First-principles data

r²SCAN predicts that H interstitial in amorphous In-Ga-O (In:Ga = 1:2) (N = 180 atoms, sample 1, EF − E_CBM = 0, with respect to ½H₂) (remark: a learned potential made the glass; the activation energy is too high, to judge by measurements) has an E_f + Em (lowest formation energy, long-range migration barrier), q = +1 of 0.38 eV.
HSE predicts that an O vacancy in amorphous In-Ga oxide (In:Ga = 2:1) (180-atom sample no. 3, Fermi level at the conduction band minimum, against ½O2) (remark: a learned potential made the glass; not checked against measurements) has an E_f + Em (lowest formation energy, long-range migration barrier), q = +2 of 2.44 eV.
HISS predicts that oxygen vacancy in amorphous mixed In–Zn oxide, metal ratio In:Zn = 5:1 (N = 174 atoms, sample 2, EF − E_CBM = 0, with respect to ½O₂) (remark: a learned potential made the glass; not checked against measurements) has an E_f + Em (lowest formation energy, long-range migration barrier), q = +2 of 3.17 eV.
HSE gives oxygen vacancy in amorphous mixed In–Ga oxide, metal ratio In:Ga = 1:5 (N = 180 atoms, sample 4, EF − E_CBM = 0, with respect to ½O₂) (remark: a learned potential made the glass; not checked against measurements; corrected for the glass's own relaxation) an E_f + Em (lowest formation energy, long-range migration barrier), q = +2 of 4.24 eV.
HSE predicts that O vacancy in low-density a-InGaZnO₄ (density 5.24 g/cm³) (N = 168 atoms, sample 4, EF − E_CBM = 0, with respect to ½O₂) (remark: a learned potential made the glass; not checked against measurements) has an E_f + Em (lowest formation energy, long-range migration barrier), q = +2 of 4.05 eV.
DD-PBE0 predicts that H interstitial defect in amorphous Ga₂O₃ (N = 180 atoms, sample 6, EF − E_CBM = 0, with respect to ½H₂) (remark: a learned potential made the glass; the activation energy is too high, to judge by measurements) has an E_f + Em (lowest formation energy, long-range migration barrier), q = +1 of 1.65 eV.
HISS gives amorphous indium gallium zinc oxide (In:Ga:Zn = 1:3:6 in atomic ratio) with interstitial hydrogen (N = 154 atoms, sample 7, EF − E_CBM = 0, with respect to ½H₂) (remark: a learned potential made the glass; the activation energy is too high, to judge by measurements) an E_f + Em (lowest formation energy, long-range migration barrier), q = +1 of 1.13 eV.
HSE gives interstitial H in amorphous Ga-Zn oxide (Ga:Zn = 1:5) (150-atom sample no. 7, Fermi level at the conduction band minimum, against ½H2) (remark: a learned potential made the glass; the activation energy is too high, to judge by measurements) an E_f + Em (lowest formation energy, long-range migration barrier), q = +1 of 0.42 eV.
DD-PBE0 predicts that interstitial H in amorphous In-Ga-Zn oxide (In:Ga:Zn = 3:1:1) (mean over samples, Fermi level at the conduction band minimum, against ½H2) (remark: a learned potential made the glass; the activation energy is too high, to judge by measurements) has an E_f + Em (lowest formation energy, long-range migration barrier), q = +1 of 0.37 eV.
HSE06 (relaxed in HSE06) gives amorphous indium gallium zinc oxide (In:Ga:Zn = 2:1:2 in atomic ratio) with interstitial hydrogen (N = 161 atoms, sample 7, EF − E_CBM = 0, with respect to ½H₂) (remark: a learned potential made the glass; the activation energy is too high, to judge by measurements) an E_f + Em (lowest formation energy, long-range migration barrier), q = +1 of 0.08 eV.
HISS gives oxygen vacancy in amorphous mixed In–Ga oxide, metal ratio In:Ga = 3:1 (N = 180 atoms, sample 5, EF − E_CBM = 0, with respect to ½O₂) (remark: a learned potential made the glass; not checked against measurements; corrected for the glass's own relaxation) an E_f + Em (lowest formation energy, long-range migration barrier), q = +2 of 3.68 eV.
DD-PBE0 gives vacant O site in amorphous In–Ga–Zn oxide (In:Ga:Zn = 3:2:1) (N = 174 atoms, sample 2, EF − E_CBM = 0, with respect to ½O₂) (remark: a learned potential made the glass; not checked against measurements; the highest saddle's energy is only estimated; corrected for the glass's own relaxation) an E_f + Em (lowest formation energy, long-range migration barrier), q = +2 of 3.81 eV.
HSE predicts that vacant O site in amorphous In–Ga–Zn oxide (In:Ga:Zn = 2:1:1) (N = 171 atoms, sample 6, EF − E_CBM = 0, with respect to ½O₂) (remark: a learned potential made the glass; not checked against measurements) has an E_f + Em (lowest formation energy, long-range migration barrier), q = +2 of 2.93 eV.